[PBEsol on r2SCAN geometries] ZrC [Fm3̄m], Sn diffusing by the vacancy mechanism, Zr-site substitutional–vacancy pair, vacancy also on the Zr site (remark: the same calculation in r2SCAN missed its lab check; a lower path may be missing): Q at fixed vacancy concentration = 3.14 eV
[optB86b-vdW on r2SCAN geometries] TaC [Fm-3m], Sb migration by the vacancy mechanism, on C's site, paired with a vacancy of C (remark: the same calculation in r2SCAN missed its lab check; may not be converged with the cell's size): Q at fixed vacancy concentration = 3.43 eV
[RPBE on r2SCAN geometries] NbN [P6̄m2], Rh diffusing by the vacancy mechanism, N-site substitutional–vacancy pair, vacancy also on the N site (remark: the same calculation in r2SCAN missed its lab check; an upper bound): Q at fixed vacancy concentration = 2.24 eV
[optB86b-vdW on r2SCAN geometries] MoC [P6̄m2], Ni diffusing by the vacancy mechanism, Mo-site substitutional–vacancy pair, vacancy also on the Mo site (remark: the same calculation in r2SCAN missed its lab check): Q at fixed vacancy concentration = 2.45 eV
[PBEsol on r2SCAN geometries] TiSi₂ [Fddd], Sb diffusing by the vacancy mechanism, substituting for Si, as a complex with a vacant Si site, axes ordered a < b < c (remark: the same calculation in r2SCAN missed its lab check): Q at fixed vacancy concentration = 0.54 eV
[r²SCAN] OsAl [Pm3̄m], vanadium diffusing by the vacancy mechanism, Al-site substitutional–vacancy pair, vacancy also on the Al site (remark: this method missed its lab check; a lower, disordered structure isn't counted): Q at fixed vacancy concentration = 4.92 eV
[PBEsol on r2SCAN geometries] Nb₄N₃ [I4/mmm], Y diffusing by the vacancy mechanism, Nb-site substitutional–vacancy pair, vacancy also on the Nb site (remark: the same calculation in r2SCAN missed its lab check): Q at fixed vacancy concentration = 3.86 eV
[optB86b-vdW on r2SCAN geometries] MoP [P6̄m2], Y diffusing by the vacancy mechanism, Mo-site substitutional–vacancy pair, vacancy also on the Mo site (remark: the same calculation in r2SCAN missed its lab check; a structure wasn't relaxed in its final electronic state): Q at fixed vacancy concentration = 3.75 eV
[RPBE on r2SCAN geometries] TaB₂ [P6/mmm], Rh diffusing by the vacancy mechanism, Ta-site substitutional–vacancy pair, vacancy also on the Ta site (remark: the same calculation in r2SCAN missed its lab check): Q at fixed vacancy concentration = 4.51 eV
[r²SCAN] HfN [Fm3̄m], Ga diffusing by the vacancy mechanism, Hf-site substitutional–vacancy pair, vacancy also on the Hf site (remark: this method missed its lab check): Q at fixed vacancy concentration = 3.15 eV
[r²SCAN] V2N [P-31m], In migration by the vacancy mechanism, on V's site, paired with a vacancy of V (remark: this method missed its lab check): Q at fixed vacancy concentration = 2.21 eV
[PBEsol on r2SCAN geometries] TiSi [Pnma], Co diffusing by the vacancy mechanism, replacing titanium, paired with a titanium vacancy, with b < c < a (remark: the same calculation in r2SCAN missed its lab check): Q at fixed vacancy concentration = 2.81 eV
[RPBE on r2SCAN geometries] IrAl [Pm3̄m], vanadium diffusing by the vacancy mechanism, Al-site substitutional–vacancy pair, vacancy also on the Al site (remark: the same calculation in r2SCAN missed its lab check): Q at fixed vacancy concentration = 3.06 eV
[r²SCAN] RuTi [Pm3̄m], Cr diffusing by the vacancy mechanism, Ti-site substitutional–vacancy pair, vacancy also on the Ti site (remark: this method missed its lab check; an upper bound): Q at fixed vacancy concentration = 2.60 eV
[PBEsol on r2SCAN geometries] RuAl [Pm3̄m], Mo diffusing by the vacancy mechanism, from substitutional Mo on the Ru sublattice plus an Ru vacancy, the most stable pair having Mo on an Al site (remark: the same calculation in r2SCAN missed its lab check; an upper bound): Q at fixed vacancy concentration = 2.26 eV
[PBEsol on r2SCAN geometries] VN [P6̄m2], Fe diffusing by the vacancy mechanism, N-site substitutional–vacancy pair, vacancy also on the N site (remark: the same calculation in r2SCAN missed its lab check; an upper bound): Q at fixed vacancy concentration = 1.87 eV
[PBEsol on r2SCAN geometries] NiSi [Pnma], Sc diffusing by the vacancy mechanism, Ni sublattice, paired with V_Ni, lattice parameters b < a < c (remark: the same calculation in r2SCAN missed its lab check; an upper bound): Q at fixed vacancy concentration = 1.47 eV
[PBEsol on r2SCAN geometries] ScAl [Pm3̄m], Ag diffusing by the vacancy mechanism, Sc-site substitutional–vacancy pair, vacancy also on the Sc site (remark: the same calculation in r2SCAN missed its lab check; the whole cell distorts, so it may depend on the cell's size; an upper bound): Q at fixed vacancy concentration = 1.56 eV
[PBEsol on r2SCAN geometries] Ru2Al3 [I4/mmm], Ge migration by the vacancy mechanism, starting from Ge on Ru's site and a vacancy of Ru, whose lowest pair has Ge moved to Al's site (remark: the same calculation in r2SCAN missed its lab check; an upper bound): Q at fixed vacancy concentration = 2.65 eV
[optB86b-vdW on r2SCAN geometries] HfC [Fm3̄m], Ga diffusing by the vacancy mechanism, C-site substitutional–vacancy pair, vacancy also on the C site (remark: the same calculation in r2SCAN missed its lab check): Q at fixed vacancy concentration = 3.22 eV
[PBEsol on r2SCAN geometries] TiN [Fm3̄m], Ir diffusing by the vacancy mechanism, N-site substitutional–vacancy pair, vacancy also on the N site (remark: the same calculation in r2SCAN missed its lab check): Q at fixed vacancy concentration = 3.07 eV
[r²SCAN] Mo₃Si [Pm3̄n], Y diffusing by the vacancy mechanism, Mo-site substitutional–vacancy pair, vacancy also on the Mo site (remark: this method missed its lab check): Q at fixed vacancy concentration = 2.75 eV
[r²SCAN] NbB2 [P6/mmm], Au migration by the vacancy mechanism, on Nb's site, paired with a vacancy of Nb (remark: this method missed its lab check; the ideal crystal is unstable in this method): Q at fixed vacancy concentration = 4.59 eV
[PBEsol on r2SCAN geometries] RhSi [Pnma], Cd diffusing by the vacancy mechanism, Si sublattice, paired with V_Si, lattice parameters b < a < c (remark: the same calculation in r2SCAN missed its lab check): Q at fixed vacancy concentration = 0.72 eV